Calculated properties

r2SCAN+rVV10 with independent particles and r2SCAN+rVV10's gap, where absorption reaches 1 per μm run on Ag2SnBr6 in Cm (remark: by direct transitions alone, 0.37 eV above the indirect gap) finished: E(α = 1 μm⁻¹) = 1.33 eV
a learned potential, harmonic, on a structure that the potential relaxed and DFT didn't run on KGe5P7 in Pmc21 finished: lowest Γ-point optical phonon frequency from a machine-learned potential (negative if imaginary) = 49 cm⁻¹, ω_max(Γ) (MLIP, no LO-TO splitting) = 439 cm⁻¹, lowest vibrational wavenumber among modes that double the unit cell (machine-learned force field, negative when imaginary) = 10 cm⁻¹, most negative phonon frequency (MLIP, 0 if no imaginary modes) = 0 cm⁻¹, upper limit of the phonon spectrum predicted by an ML potential = 439 cm⁻¹, MLIP-predicted mean phonon wavenumber = 239 cm⁻¹
r2SCAN, of the electrons alone run on Bi2SnS4 in R-3m finished: birefringence δ = 0.890, refractive index n = 3.777
DFT-PBEsol run on Zr3Nb6Ge2C7 in P-3m1 finished: fully quasi-harmonic average linear thermal expansivity at 300 K using the PBEsol functional = 6.6 ppm/°C, fraction of the positive thermal expansion canceled by negative-Grüneisen modes at 300 K (PBEsol) = 0.0 %